{"formula": "Si2C", "sg": "Cm", "case": "N substituting for C (site 3 of 4), 25% N", "xc": "DFT-r2SCAN", "near-Fermi-level density of states (DOS, window half-width ≈ 0.4 eV) [states/eV per atom]": 0.121}
{"formula": "Hf2Ti3Rh", "sg": "R-3m", "case": "neutral Hf vacancy (VHf), supercell size: 24 atoms", "xc": "DFT-PBEsol", "near-Fermi-level density of states (DOS, window half-width ≈ 0.4 eV) [states/eV per atom]": 1.315}
{"formula": "Sc6AsS5", "sg": "C2/m", "xc": "DFT-HSE06", "near-Fermi-level density of states (DOS, window half-width ≈ 0.4 eV) [states/eV per atom]": 0.392}
{"formula": "Ti3Se", "sg": "I-4", "xc": "DFT-PBEsol", "near-Fermi-level density of states (DOS, window half-width ≈ 0.4 eV) [states/eV per atom]": 0.870, "Voigt–Reuss–Hill shear modulus [GPa]": 64.14, "Hill-averaged Young's modulus [GPa]": 166.9, "C11 [GPa]": 218.1, "C12 [GPa]": 113.4, "C13 [GPa]": 84.66}
{"formula": "AcCoOsO6", "sg": "P312", "case": "neutral O vacancy (VO), supercell size: 27 atoms", "xc": "r2SCAN+rVV10", "near-Fermi-level density of states (DOS, window half-width ≈ 0.4 eV) [states/eV per atom]": 0.250, "maximum local spin moment [μ_B]": 1.477}
{"formula": "ZrTi3Co2Ge2", "sg": "Pm", "xc": "DFT-PBEsol", "near-Fermi-level density of states (DOS, window half-width ≈ 0.4 eV) [states/eV per atom]": 0.834}
{"formula": "NiSi (nickel monosilicide)", "sg": "Pmmn", "case": "Al atom occupying a Ni lattice site (AlNi), 1 out of 16", "xc": "WC", "near-Fermi-level density of states (DOS, window half-width ≈ 0.4 eV) [states/eV per atom]": 0.350}
{"formula": "W2P3", "sg": "C2/m", "case": "As atom occupying a P lattice site (AsP) (site 1 of 3), 1 out of 18", "xc": "DFT-PBEsol", "near-Fermi-level density of states (DOS, window half-width ≈ 0.4 eV) [states/eV per atom]": 0.358}
{"formula": "Zr5Ti2N7", "sg": "I4/mmm", "case": "Nb atom occupying a Ti lattice site (NbTi), 10% Nb doping", "xc": "DFT-HSE06", "near-Fermi-level density of states (DOS, window half-width ≈ 0.4 eV) [states/eV per atom]": 0.316}
{"formula": "Nb14WFe", "sg": "P4/mmm", "case": "neutral Nb vacancy (VNb) (site 2 of 5), supercell size: 32 atoms", "xc": "DFT-r2SCAN", "near-Fermi-level density of states (DOS, window half-width ≈ 0.4 eV) [states/eV per atom]": 1.016}
{"formula": "orthorhombic copper germanium selenide", "sg": "Imm2", "case": "Co atom occupying a Cu lattice site (CoCu), 25% Co doping", "xc": "MGGAC", "near-Fermi-level density of states (DOS, window half-width ≈ 0.4 eV) [states/eV per atom]": 0.169, "DOS spin polarization near EF [%]": -33.69, "total spin moment ms of the cell [μ_B]": 2.179, "maximum local spin moment [μ_B]": 2.110}
{"formula": "Ca3Pd9B2Ge", "sg": "P-3m1", "case": "Ga substituting for B, 1 in 4", "xc": "OFR2", "near-Fermi-level density of states (DOS, window half-width ≈ 0.4 eV) [states/eV per atom]": 0.326}
{"formula": "ScIrGa2", "sg": "P21/m", "xc": "optPBE-vdW", "near-Fermi-level density of states (DOS, window half-width ≈ 0.4 eV) [states/eV per atom]": 0.575}
{"formula": "Y5Zr3N8", "sg": "R-3m", "case": "neutral N vacancy (VN) (next to 4 Y and 2 Zr), supercell size: 32 atoms", "xc": "DFT-HSE06", "near-Fermi-level density of states (DOS, window half-width ≈ 0.4 eV) [states/eV per atom]": 0.205}
{"formula": "Sr2CuO3 (distrontium cuprate)", "sg": "Immm", "xc": "MS-PBEl", "near-Fermi-level density of states (DOS, window half-width ≈ 0.4 eV) [states/eV per atom]": 0.123}
{"formula": "Cr4AgZnS8", "sg": "F-43m", "xc": "mBEEF", "near-Fermi-level density of states (DOS, window half-width ≈ 0.4 eV) [states/eV per atom]": 0.300, "DOS spin polarization near EF [%]": 66.62, "maximum local spin moment [μ_B]": 3.013}
{"formula": "Pd4Pt2Ge3", "sg": "Amm2", "xc": "DFT (LDA)", "near-Fermi-level density of states (DOS, window half-width ≈ 0.4 eV) [states/eV per atom]": 0.222}
{"formula": "Cu3SbS4", "sg": "Pmn21", "case": "P atom occupying a S lattice site (PS) (site 2 of 3), 1 out of 16", "xc": "DFT-r2SCAN", "near-Fermi-level density of states (DOS, window half-width ≈ 0.4 eV) [states/eV per atom]": 0.281}
{"formula": "TaMo3Se6Te2", "sg": "P-6m2", "case": "Bi atom occupying a Mo lattice site (BiMo) (site 1 of 2), 1 out of 12", "xc": "rVV10", "remark": "doubtful: the cells may differ in a second way, such as a distortion that only some of them made, so their differences needn't come from the stated change", "near-Fermi-level density of states (DOS, window half-width ≈ 0.4 eV) [states/eV per atom]": 0.404}
{"formula": "ZrTi2N3", "sg": "P-3m1", "case": "neutral Zr vacancy, 48-atom cell", "xc": "DFT-PBEsol", "near-Fermi-level density of states (DOS, window half-width ≈ 0.4 eV) [states/eV per atom]": 0.362}
{"formula": "V7Pt", "sg": "Im-3m", "case": "Cu atom occupying a Pt lattice site (Cu_Pt), 1 out of 4", "xc": "DFT (LDA)", "near-Fermi-level density of states (DOS, window half-width ≈ 0.4 eV) [states/eV per atom]": 1.267}
{"formula": "PdAuIn4", "sg": "P4/mmm", "case": "neutral antisite Pd on the Au sublattice (PdAu), supercell size: 24 atoms", "xc": "DFT-PBEsol", "near-Fermi-level density of states (DOS, window half-width ≈ 0.4 eV) [states/eV per atom]": 0.378}
{"formula": "Hf2NbWC4", "sg": "P-1", "xc": "DFT-r2SCAN", "near-Fermi-level density of states (DOS, window half-width ≈ 0.4 eV) [states/eV per atom]": 0.305}
{"formula": "Co2Al5", "sg": "P63/mmc", "case": "In atom occupying an Al lattice site (InAl) (next to 10 Al and 3 Co), 1 out of 20", "xc": "OFR2", "near-Fermi-level density of states (DOS, window half-width ≈ 0.4 eV) [states/eV per atom]": 0.290}